First-principles data

compound	symmetry	case	method	strain energy [meV atom⁻¹]	avg. in-plane stress (+ = tension) [GPa]
PtNi3AuZn3	P-4m2	(100) biaxial strain, ε = +0.8%	PET-OMat-S (machine-learned potential)	0.677	1.021